When a C atom (in a molecule with no bond to the surface; bonded to H and 2 C) of intact adsorbed hexafluoroacetylacetone (enol) on amorphous SiO2 with a surface Si-CH3 density of 4.1 nm⁻² (coverage 0.69 per nm²) is calculated with r2SCAN on r2SCAN+rVV10 geometries (remark: one small patch, and a learned potential made the glass; at best metastable, as a reacted form is lower), the Bader charge of C (ground state) is 0.06 e, the Bader charge of C (with the core hole, counting its charge) is -1.26 e and the adsorbate's gain of Bader electrons with the core hole (which overstates the charge transfer) is 0.07.
When a C atom (in C11H24HfN3; bonded to H, 2 C and Hf; one of 5 alike) of reacted HfCp(NMe2)3 (split into C9H17HfN2 (on O) and C2H7N (with H from the slab, with no bond to the surface)) on amorphous HfO2 with 6.7 OH groups/nm² (coverage 0.84 per nm²) is calculated with r2SCAN on r2SCAN+rVV10 geometries (remark: one small patch, and a learned potential made the glass; other products may be lower), the Bader charge of C (ground state) is -0.15 e, the Bader charge of C (with the core hole, counting its charge) is -1.28 e, the adsorbate's gain of Bader electrons with the core hole (which overstates the charge transfer) is 0.10 and the range of the initial-state C 1s shifts over the like atoms (highest less lowest) is 0.09 eV.
We ran r2SCAN on r2SCAN+rVV10 geometries on a C atom (in C3H9Si; bonded to 3 H and Si; one of 3 alike) of reacted SiHMe3 (split into C3H9Si (on O) and H (on Ru)) on (2×2)-O/Ru(0001) (0.25 ML, hcp hollow) (coverage 0.99 per nm²) (remark: other products may be lower; the hole is probably overscreened in this small cell) and found that its Bader charge of C (with the core hole, counting its charge) is -1.42 e and its adsorbate's gain of Bader electrons with the core hole (which overstates the charge transfer) is 0.23.
We ran r2SCAN on r2SCAN+rVV10 geometries on a C atom (in C12H11Mo; bonded to 2 C, and to 3 Mo of the surface) of reacted Mo(C6H6)2 (split into C12H11Mo (on Mo) and H (on Mo)) on uncovered (110) face of molybdenum (coverage 0.89 per nm²) (remark: other products may be lower) and found that its Bader charge of C (ground state) is -0.47 e, its Bader charge of C (with the core hole, counting its charge) is -1.23 e and its adsorbate's gain of Bader electrons with the core hole (which overstates the charge transfer) is 0.99.
When a C atom (bonded to 3 H and C; one of 3 alike) of intact adsorbed AlEt3 on Si(100)-(2×1) with every dimer capped by one OH and one H, the OH groups aligned on one side of the row (coverage 0.85 per nm²) is calculated with r2SCAN on r2SCAN+rVV10 geometries, the Bader charge of C (ground state) is -0.01 e, the Bader charge of C (with the core hole, counting its charge) is -1.09 e, the adsorbate's gain of Bader electrons with the core hole (which overstates the charge transfer) is 0.07 and the range of the initial-state C 1s shifts over the like atoms (highest less lowest) is 0.09 eV.